Calculated properties

Task: estimate the PBEsol on rescaled r2SCAN geometries result for a free-standing 1.75 nm thick (0001) film of MoP [P-6m2] (11 atomic layers, both faces Mo-terminated, with 5.5 H atoms/nm² adsorbed in an ordered layer on the top face) (remark: this method missed its lab check on elements' work functions).
Answer: work function Φ averaged over both faces 4.25 eV

Task: estimate the DFT-r2SCAN result for a free-standing 1.75 nm thick (100) film of CoSi [P213] (32 atomic layers, both faces Co/Si-terminated and cut 0.87 Å above the next Co/Si layer) (remark: this method missed its lab check on elements' work functions; magnetic here, unlike the bulk, perhaps spuriously).
Answer: work function 4.51 eV

Q: What does rev-vdW-DF2 give for an adlayer of atomic C on Si-terminated ZrSi2(021) (axes c < a < b) (0.92 nm² cell)?
A: The Φ(θ = 1.1 nm⁻²) is 4.84 eV, the mean net charge per adsorbate from Bader analysis, coverage 1.1 per nm² is -2.25 e, the Φ(θ = 4.4 nm⁻²) is 4.61 eV and the mean net charge per adsorbate from Bader analysis, coverage 4.4 per nm² is -2.29 e.

Task: estimate the RPBE//r2SCAN+rVV10 result for initially clean Cu(100) after adsorption of 7.9 Br atoms per nm² (1.01 nm² cell) (remark: r2SCAN+rVV10 missed its lab check on level shifts).
Answer: work function 4.77 eV and ΔΦ relative to the unmodified surface 0.43 eV

Task: estimate the rev-vdW-DF2 result for the SiH adsorbate layer on the Si termination of C49-TiSi$_2$(021) (axis convention a < c < b) (1.36 nm² cell).
Answer: Φ(θ = 5.9 nm⁻²) 4.50 eV, mean net charge per adsorbate from Bader analysis, coverage 5.9 per nm² -0.16 e, Φ(θ = 7.4 nm⁻²) 4.47 eV, mean net charge per adsorbate from Bader analysis, coverage 7.4 per nm² -0.17 e, Φ(θ = 9.6 nm⁻²) 4.39 eV and mean net charge per adsorbate from Bader analysis, coverage 9.6 per nm² -0.14 e

Task: estimate the rev-vdW-DF2//r2SCAN+rVV10 result for initially bare W(110), after adsorbing 14.2 O per nm² (0.85 nm² cell) (remark: r2SCAN+rVV10 missed its lab check on level shifts).
Answer: work function 6.50 eV and ΔΦ relative to the unmodified surface 1.50 eV

Q: What does r2SCAN+rVV10 give for initially bare RuAl(110), after adsorbing 4.0 Br per nm² (1.00 nm² cell) (remark: r2SCAN+rVV10's magnetism here may be an artefact; this method missed its lab check on level shifts)?
A: The work function is 4.89 eV and the ΔΦ relative to the unmodified surface is 0.06 eV.

Task: estimate the rev-vdW-DF2 result for an adlayer of Cp on Al-terminated Al3Ta(110) (1.4 nm² cell).
Answer: Φ(θ = 0.7 nm⁻²) 4.04 eV, mean net charge per adsorbate from Bader analysis, coverage 0.7 per nm² -0.76 e, Φ(θ = 1.4 nm⁻²) 4.11 eV, mean net charge per adsorbate from Bader analysis, coverage 1.4 per nm² -0.76 e, Φ(θ = 2.2 nm⁻²) 4.20 eV and mean net charge per adsorbate from Bader analysis, coverage 2.2 per nm² -0.76 e